Simulation summary

Calculations on Ga7P4Sb3 [No. 160] (in the Ga7P4As3 lattice) with WC yield a calculated VBM–CBM gap of 0.00 eV.

Calculations on graphane (CH) [No. 164] with DFT-LDA yield a calculated VBM–CBM gap of 3.44 eV.